Simulation summary

Crystal  Functional  Remark  Standard deviation of the (0/-1) charge transition level across sites adjacent to voids [eV]
interstitial O2 in amorphous InGaZnO_x (In:Ga:Zn = 3:1:2)  DD-PBE0  a learned potential made the glass; not checked against measurements, and a related check on crystals missed  0.44